Within DFT (r2SCAN), Fe2IrCu in Cmmm, no. 65 is found to have a total DOS at the Fermi energy calculated with SOC of 0.53 per eV per atom and an E_coh (SOC) of 4.92 eV atom⁻¹.

Within DFT (r2SCAN), Pb4P6N12S in I-43m is found to have an elastic constant C11 of 219 GPa, an elastic constant C12 of 123 GPa and an elastic constant C44 of 76.5 GPa.